First-principles data

[hybrid DFT (HSE06)] interstitial O near the polar-face SiO2/4H-SiC interfaces, model 3, 4.6 Å deep on the 4H-SiC side of interface 1, Si-face 4H-SiC(0001)/SiO2, 1 C + 1 Si bonds at q = 0, 3 Si bonds at q = -2 (remark: one site in one model; one charge is only metastable; this method missed its lab check): E(0/-1) − E_V in terms of the 4H-SiC valence band edge = 3.46 eV, 0/-1 ionization level below the CBM of 4H-SiC = -0.32 eV, (0/-1) charge transition level above the VBM of amorphous SiO2 = 5.92 eV, conduction band minimum of amorphous SiO2 minus the (0/-1) charge transition level = 1.55 eV